When W(NtBu)2(NMe2)2 adsorbed on fluorinated rutile SnO2(110), with 4.7 terminal F and 4.7 bridging F per nm² (coverage 0.58 per nm², intact) is calculated with r²SCAN+rVV10 (remark: the gap nearly closes, so it's sensitive to the cell and method), the shortest bond from adsorbate W to surface F is 2.16 Å, the largest change in W-N bond length on adsorption is 0.194 Å, the largest change in C-N bond length on adsorption is -0.011 Å and the largest change in C-H bond length on adsorption is -0.010 Å.